Computed values

With WC, we obtain for CdSe (space group Fm-3m) (+3.6% shear strain between [110] and [001]) a density of states within about 0.2 eV of the Fermi energy of 0.299 states/eV per atom, an avg. Fermi velocity v_F of 4.246 10⁵ m/s, an E(ε) − E(0) of 2.396 meV per atom and a shearing stress of 0.954 GPa.
With vdW-DF3-opt2, we obtain for B19 RhMo a density of states within about 0.2 eV of the Fermi energy of 0.805 states/eV per atom and an avg. Fermi velocity v_F of 5.031 10⁵ m/s.
With rVV10, we obtain for monoclinic CoGe a density of states within about 0.2 eV of the Fermi energy of 0.590 states/eV per atom.
With BEEF-vdW, we obtain for TiZrNiSi3 (space group Amm2) a density of states within about 0.2 eV of the Fermi energy of 0.596 states/eV per atom.
Calculations on CuRu4 (space group I4/m) (+5.4% [100]/[001] shear strain) with MS-B86bl yield a density of states within about 0.2 eV of the Fermi energy of 1.157 states/eV per atom.
With r2SCAN meta-GGA, we obtain for SnGaTi4 (space group P-6m2) (+1% biaxial strain parallel to (0001), zero out-of-plane strain) a density of states within about 0.2 eV of the Fermi energy of 0.938 states/eV per atom, an E(ε) − E(0) of 3.050 meV per atom and an average in-plane stress (σ_xx + σ_yy)/2 (tensile > 0) of 3.184 GPa.
With r2SCAN meta-GGA, we obtain for Mn5NiCu4 (space group P3m1) (remark: not the ground state) a density of states within about 0.2 eV of the Fermi energy of 0.570 states/eV per atom, a spin polarisation near the Fermi level of -41.61 % and a largest local spin magnetic moment μ_spin of 3.850 Bohr magnetons.
Calculations on ZnIr3V2 (space group P4/mmm) (P = 4.5 GPa) with vdW-DF2 yield a density of states within about 0.2 eV of the Fermi energy of 1.044 states/eV per atom.
Calculations on ZrCaLi2As4 (space group P4mm) ((110) plane strained biaxially by +0.75%) with LAK yield a density of states within about 0.2 eV of the Fermi energy of 0.316 states/eV per atom, an E(ε) − E(0) of 0.704 meV per atom and an average in-plane stress (σ_xx + σ_yy)/2 (tensile > 0) of 0.746 GPa.
With r2SCAN+D3(BJ)-ATM, we obtain for Mo5RuGe2 (space group P-4m2) a density of states within about 0.2 eV of the Fermi energy of 0.652 states/eV per atom.
Calculations on Ge2Te3 (space group P-31m) (+1.5% uniaxial strain along [0001], other dimensions held) with DFT-LDA yield a density of states within about 0.2 eV of the Fermi energy of 0.421 states/eV per atom.
Calculations on CdY2Cu2 (space group P4/mbm) (on the lattice of MgY2Cu2) with r2SCAN meta-GGA yield a density of states within about 0.2 eV of the Fermi energy of 0.885 states/eV per atom.
With DFT (PBEsol), we obtain for BiSn4Ca2Sb3 (space group Pm) (P = 2 GPa) (remark: doubtful) a density of states within about 0.2 eV of the Fermi energy of 0.380 states/eV per atom.
Calculations on Hg2MgSSe2 (space group P3m1) (lattice parameters set to MgCd2SSe2 values) with r2SCAN meta-GGA yield a density of states within about 0.2 eV of the Fermi energy of 0.334 states/eV per atom.
With r2SCAN+rVV10, we obtain for GaFe5 (space group C2/m) (ferromagnetic) a density of states within about 0.2 eV of the Fermi energy of 0.483 states/eV per atom, a spin polarisation near the Fermi level of -23.55 % and a largest local spin magnetic moment μ_spin of 2.736 Bohr magnetons.
With optB88-vdW, we obtain for W2MoSe3Te3 (space group P3m1) (P = 3 GPa) a density of states within about 0.2 eV of the Fermi energy of 0.370 states/eV per atom.